Simulation summary

r²SCAN predicts that Hg$_{2}$Ho (No. 191) has a d$_{NN}$(Hg–Hg) of 2.80 Å and a Ho–Hg nearest-neighbor distance of 3.29 Å. r²SCAN predicts that Sn$_{2}$Mg$_{2}$Ba (No. 129) has a Mg–Sn nearest-neighbor distance of 2.81 Å and a Ba–Mg nearest-neighbor distance of 3.73 Å. r²SCAN gives GeF$_{3}$ (No. 148) a Ge–F nearest-neighbor distance of 1.81 Å. r²SCAN predicts that LaSi3 (P63/mmc) has a d$_{NN}$(Si–Si) of 2.49 Å and a La–Si nearest-neighbor distance of 3.18 Å. r²SCAN gives V3PtB4 (Pmmm) a d$_{NN}$(B–B) of 1.74 Å, a V–B nearest-neighbor distance of 2.18 Å and a Pt–B nearest-neighbor distance of 2.29 Å. r²SCAN predicts that CeLi$_{3}$Sb$_{2}$ (No. 164) has a Li–Sb nearest-neighbor distance of 2.77 Å, a d$_{NN}$(Li–Li) of 2.87 Å and a Ce–Sb nearest-neighbor distance of 3.27 Å. r2SCAN+rVV10 predicts that Cs$_{2}$IBr$_{8}$ (No. 2) has a d$_{NN}$(Br–Br) of 2.61 Å, an I–Br nearest-neighbor distance of 2.69 Å and a Cs–Br nearest-neighbor distance of 3.56 Å. r2SCAN+rVV10 predicts that AgK$_{2}$Br$_{4}$ (No. 123) has an Ag–Br nearest-neighbor distance of 2.58 Å and a K–Br nearest-neighbor distance of 3.35 Å. r²SCAN gives HfTi4N (C2/c) a Ti–N nearest-neighbor distance of 2.06 Å and a Hf–Ti nearest-neighbor distance of 2.96 Å. r²SCAN predicts that RuPuB$_{4}$ (No. 55) has a d$_{NN}$(B–B) of 1.73 Å, a Ru–B nearest-neighbor distance of 2.27 Å and a Pu–B nearest-neighbor distance of 2.64 Å. r²SCAN predicts that Rh$_{5}$Co (No. 10) has a Co–Rh nearest-neighbor distance of 2.62 Å and a d$_{NN}$(Rh–Rh) of 2.64 Å. r²SCAN predicts that In$_{4}$Zn$_{3}$ (No. 191) has a d$_{NN}$(Zn–Zn) of 2.58 Å, a d$_{NN}$(In–In) of 2.98 Å and a Zn–In nearest-neighbor distance of 3.05 Å. r²SCAN predicts that IrGdSr$_{2}$O$_{6}$ (No. 12) has an Ir–O nearest-neighbor distance of 1.95 Å, a Gd–O nearest-neighbor distance of 2.24 Å and a Sr–O nearest-neighbor distance of 2.55 Å. r2SCAN+rVV10 predicts that C24H20Cl2O2 (P-1) has a C–H nearest-neighbor distance of 1.08 Å, a C–O nearest-neighbor distance of 1.22 Å, a d$_{NN}$(C–C) of 1.38 Å and a C–Cl nearest-neighbor distance of 1.73 Å. r²SCAN gives PdCoAs$_{6}$ (No. 12) a Co–As nearest-neighbor distance of 2.34 Å and a Pd–As nearest-neighbor distance of 2.47 Å. r2SCAN+U predicts that Ti$_{2}$Mn$_{2}$BiSr$_{3}$O$_{12}$ (No. 12) has a Mn–O nearest-neighbor distance of 1.88 Å, a Ti–O nearest-neighbor distance of 1.92 Å, a Bi–O nearest-neighbor distance of 2.55 Å and a Sr–O nearest-neighbor distance of 2.67 Å.